Task: estimate the PW91 result for Si substituting for Al in ScGa2AlN4 [P-42m] (1 in 4) (remark: doubtful: it includes the strain energy of another functional's geometry).
Answer: substitution energy E$_{sub}$ 1.8 eV

Q: What does DFT-PBE give for a Hg-for-Al substitution (Hg$_{\mathrm{Al}}$) in trigonal In$_{2}$GaAlP$_{4}$ [P3m1] (1 in 4)?
A: The substitution energy E$_{sub}$ is 2.1 eV.

Q: What does PET-OMat-S (machine-learned potential) give for a Mn-for-W substitution (Mn$_{\mathrm{W}}$) in hexagonal WSi$_{2}$ (1 in 9)?
A: The substitution energy E$_{sub}$ is 0.1 eV.

Q: What does RPBE give for a Si atom occupying a Sb lattice site ($\mathrm{Si_{Sb}}$) in ordered In$_{0.25}$Ga$_{0.25}$Al$_{0.5}$Sb$_{0.25}$As$_{0.75}$ [Pm] (1 in 4) (remark: doubtful: it includes the strain energy of another functional's geometry)?
A: The substitution energy E$_{sub}$ is 0.6 eV.

Q: What does rev-vdW-DF2 give for a S-for-Se substitution (S$_{\mathrm{Se}}$) (next to 3 Mo) in trigonal WMoSe$_{2}$Te$_{2}$ [P3m1] (1 in 8)?
A: The substitution energy E$_{sub}$ is -0.4 eV.

Task: estimate the r2SCAN+SOC result for Te substituting for As in Al3PAs2 [Imm2] (1 in 10) (remark: doubtful: it includes the strain energy of another functional's geometry).
Answer: substitution energy E$_{sub}$ 1.5 eV

Q: What does MACE-MPA-0 (machine-learned potential) give for a Nb-for-Ti substitution (Nb$_{\mathrm{Ti}}$) (site 2 of 2) in monoclinic ordered Zr$_{0.25}$Ti$_{0.75}$Si$_{2}$ [Cm] (1 in 6)?
A: The substitution energy E$_{sub}$ is 0.4 eV.

Task: estimate the DFT-r2SCAN result for a Li-for-Na substitution (Li$_{\mathrm{Na}}$) in rhombohedral Na$_{2}$Ta$_{4}$O$_{11}$ [R-3c] (1 in 4).
Answer: substitution energy E$_{sub}$ 0.1 eV

Task: estimate the optB88-vdW result for a Bi-for-W substitution (Bi$_{\mathrm{W}}$) (next to 6 Te) in hexagonal WSeTe [P-6m2] (under -0.5% of biaxial strain in the (0001) plane, 1 in 8) (remark: doubtful: it includes the strain energy of another functional's geometry).
Answer: substitution energy E$_{sub}$ 2.1 eV

Task: estimate the PBEsol+D3(BJ) result for a Zn-for-Al substitution (Zn$_{\mathrm{Al}}$) in tetragonal Ga$_{3}$AlSb$_{2}$As$_{2}$ [P-4m2] (1 in 4) (remark: doubtful: it includes the strain energy of another functional's geometry).
Answer: substitution energy E$_{sub}$ 0.7 eV

Q: What does DFT-r2SCAN give for Se substituting for Sb (next to 1 Ga and 3 In) in In2GaAsSb2 [P3m1] (1 in 8) (remark: doubtful)?
A: The substitution energy E$_{sub}$ is -0.5 eV.

Task: estimate the DFT-PBEsol result for Ge substituting for Si in Sc4Ir7Si6 [Im-3m] (1 in 12) (remark: doubtful: it includes the strain energy of another functional's geometry).
Answer: substitution energy E$_{sub}$ 0.7 eV

Q: What does DFT-PBEsol give for S substituting for B in Th3B2C3 [P2/m] (1 in 8)?
A: The substitution energy E$_{sub}$ is -1.2 eV.

Task: estimate the SevenNet-l3i5 (machine-learned potential) result for N substituting for S in MgSn2SSe2 [P-3m1] (1 in 4).
Answer: substitution energy E$_{sub}$ 2.2 eV

Q: What does PET-MAD-S 1.6 (machine-learned potential) give for a Na-for-Sn substitution (Na$_{\mathrm{Sn}}$) in monoclinic Pb$_{2}$SnSe$_{2}$Te [C2/m] (1 in 5)?
A: The substitution energy E$_{sub}$ is -1.7 eV.

Task: estimate the PET-OMat-S+D3(BJ) (machine-learned potential) result for an Au-for-Pt substitution (Au$_{\mathrm{Pt}}$) in triclinic PtI$_{2}$ [P-1] (1 in 12).
Answer: substitution energy E$_{sub}$ 0.3 eV

Q: What does PET-MAD-S 1.6 (machine-learned potential) give for an In-for-Si substitution (In$_{\mathrm{Si}}$) in tetragonal Cu$_{2}$HgSiSe$_{4}$ [I-4] (1 in 4)?
A: The substitution energy E$_{sub}$ is -0.4 eV.

Task: estimate the PBE+D3(BJ) result for a Bi-for-S substitution (Bi$_{\mathrm{S}}$) (next to 3 Ti) in hexagonal TiMoS$_{4}$ [P-6m2] (1 in 16).
Answer: substitution energy E$_{sub}$ 1.7 eV

Task: estimate the MACE-MPA-0 (machine-learned potential) result for Mg substituting for In in InGaAl2N4 [P3m1] (1 in 4).
Answer: substitution energy E$_{sub}$ -1.5 eV

Q: What does WC give for a Pd-for-Au substitution (Pd$_{\mathrm{Au}}$) in tetragonal SrAuSi$_{3}$ [I4mm] (under +0.75% of biaxial strain in the (001) plane (on the ordered crystal's own axes), 1 in 9) (remark: doubtful: it includes the strain energy of another functional's geometry)?
A: The substitution energy E$_{sub}$ is -0.8 eV.

Task: estimate the r2SCAN+rVV10 result for I substituting for Se in rock-salt PbSe [Fm-3m] (1 in 16) (remark: doubtful).
Answer: substitution energy E$_{sub}$ 0.3 eV

Q: What does RPBE give for a Si-for-Ga substitution (Si$_{\mathrm{Ga}}$) in trigonal GaAl$_{2}$N$_{3}$ [P3m1] (1 in 4) (remark: doubtful: it includes the strain energy of another functional's geometry)?
A: The substitution energy E$_{sub}$ is 0.4 eV.

Q: What does DFT-PBEsol give for a Ge-for-Al substitution (Ge$_{\mathrm{Al}}$) (site 1 of 4) in triclinic Al$_{4}$BAs$_{4}$Sb [P1] (1 in 12)?
A: The substitution energy E$_{sub}$ is 1.1 eV.

Task: estimate the PET-OMAD-S (machine-learned potential) result for a Mg-for-Zn substitution (Mg$_{\mathrm{Zn}}$) in B2 CuZn (1 in 16).
Answer: substitution energy E$_{sub}$ 0.1 eV